{"compound": "Nb2V", "space_group": "I4/mmm", "method": "PET-OMat-S (machine-learned potential)", "elastic constant C11 [GPa]": 214.6, "elastic constant C12 [GPa]": 144.8, "elastic constant C13 [GPa]": 146.4, "elastic constant C33 [GPa]": 214.1, "elastic constant C44 [GPa]": -22.84}
{"compound": "BeLiP", "space_group": "P6_3/mmc", "method": "GGA-PBEsol", "remark": "doubtful: the cell is unstable against strain in DFT", "elastic constant C11 [GPa]": 101.5, "elastic constant C12 [GPa]": 124.8, "elastic constant C13 [GPa]": 37.44, "elastic constant C33 [GPa]": 136.5, "elastic constant C44 [GPa]": 2.27}
{"compound": "AuCuBr6", "space_group": "R-3", "method": "PET-MAD-S 1.6 (machine-learned potential)", "elastic constant C11 [GPa]": 27.49, "elastic constant C12 [GPa]": 9.51, "elastic constant C13 [GPa]": 21.83, "elastic constant C33 [GPa]": 55.86, "elastic constant C44 [GPa]": 5.54}
{"compound": "UAg3O4", "space_group": "I4/mmm", "method": "MACE-MPA-0 (machine-learned potential)", "elastic constant C11 [GPa]": 142.9, "elastic constant C12 [GPa]": 111.7, "elastic constant C13 [GPa]": 53.62, "elastic constant C33 [GPa]": 60.35, "elastic constant C44 [GPa]": -15.34}
{"compound": "Cu2Sc2Ba3O5Se2", "space_group": "I4/mmm", "method": "GGA-PBEsol", "remark": "doubtful: the cell is unstable against strain in DFT", "elastic constant C11 [GPa]": 175.5, "elastic constant C12 [GPa]": 82.46, "elastic constant C13 [GPa]": 60.24, "elastic constant C33 [GPa]": 101.7, "elastic constant C44 [GPa]": -24.93}
{"compound": "CsClF2", "space_group": "R-3m", "method": "GGA-PBEsol", "elastic constant C11 [GPa]": 20.56, "elastic constant C12 [GPa]": 13.12, "elastic constant C13 [GPa]": 10.50, "elastic constant C33 [GPa]": 12.55, "elastic constant C44 [GPa]": -1.38}
{"compound": "Pt4Sc2Mg2B", "space_group": "I4/mmm", "method": "PET-OMat-S (machine-learned potential)", "remark": "doubtful: the cell is unstable against strain in DFT", "elastic constant C11 [GPa]": 116.9, "elastic constant C12 [GPa]": 131.6, "elastic constant C13 [GPa]": 99.66, "elastic constant C33 [GPa]": 176.8, "elastic constant C44 [GPa]": 6.55}
{"compound": "Pd2CoCuAs2", "space_group": "P-4m2", "method": "PET-OMat-S (machine-learned potential)", "remark": "doubtful: the cell is unstable against strain in DFT", "elastic constant C11 [GPa]": 160.6, "elastic constant C12 [GPa]": 113.9, "elastic constant C13 [GPa]": 119.3, "elastic constant C33 [GPa]": 229.4, "elastic constant C44 [GPa]": -24.21}
{"compound": "HfMnPtRh", "space_group": "F-43m", "method": "HSE", "remark": "doubtful: the cell is unstable against strain in DFT", "elastic constant C11 [GPa]": 119.0, "elastic constant C12 [GPa]": 211.5, "elastic constant C44 [GPa]": 91.90}
{"compound": "Ge2ZnS2Te", "space_group": "P3m1", "method": "PET-OMAD-S (machine-learned potential)", "remark": "doubtful: the cell is unstable against strain in DFT", "elastic constant C11 [GPa]": 82.65, "elastic constant C12 [GPa]": 49.23, "elastic constant C13 [GPa]": 18.53, "elastic constant C33 [GPa]": 34.30, "elastic constant C44 [GPa]": -11.91}
{"compound": "AlCa2NaS4", "space_group": "I-42m", "method": "vdW-DF3-opt2", "remark": "doubtful: the cell is unstable against strain in DFT", "elastic constant C11 [GPa]": 84.07, "elastic constant C12 [GPa]": 28.91, "elastic constant C13 [GPa]": 24.52, "elastic constant C33 [GPa]": 19.49, "elastic constant C44 [GPa]": 7.58}
{"compound": "Ag3AuCa", "space_group": "I4mm", "method": "PET-OMat-S (machine-learned potential)", "elastic constant C11 [GPa]": 59.44, "elastic constant C12 [GPa]": 63.56, "elastic constant C13 [GPa]": 56.41, "elastic constant C33 [GPa]": 97.77, "elastic constant C44 [GPa]": 19.46}